Computed values

compound  symmetry  case  functional  me* [m₀]  experimental value
rhombohedral Al4C3  R-3m  +4.5% biaxial strain in the (0001) plane  PBEsol  0.30  -
SiO2  Imma  +1.6% (100) biaxial strain, out-of-plane dimension fixed  revPBE+D3(BJ)  0.59  SiO2 (amorphous): electron mass 0.5 m_e (film, tunnelling effective mass, thermally grown thin oxide, Fowler-Nordheim tunnelling)